First-principles data

Si2CO6 (space group C2) (+1.5% biaxial strain in the (001) plane) was studied in GW (G₀W₀@PBEsol), where its calculated bandgap equals 9.10 eV. ZrCoNi6 (space group P4/mmm) was studied in MN15-L, where its calculated bandgap equals 0.00 eV. Within HSE12s, Zr$_4$HfSiN$_2$ (space group P$\bar{6}$m2, No. 187) (-1.2% biaxial strain in the (0001) plane) is found to have a calculated bandgap of 0.00 eV. Ti4O5 (space group I4/m) (+3% uniaxial strain along [001]) was studied in HSE12s, where its calculated bandgap equals 0.00 eV.